First-principles data

rev-vdW-DF2 predicts that the reaction Ir(EtCp)(cod)* + O* → Ir(cyclo[CCH2CH2CHCHCH2CH2CH])(EtCp)* + OH* on Ir(111) (cod: 1,5-cyclooctadiene) (remark: a lower path, on which other bonds change too, may exist) has a C-H distance in the transition state (breaking bond) of 1.39 Å, a H-O distance in the transition state (forming bond) of 1.37 Å, a magnitude of the transition state's imaginary frequency (rigid slab) of 1343 cm-1, a net Bader charge on the adsorbate in the transition state of -0.34 e and a zero-point correction to the forward barrier of -0.17 eV.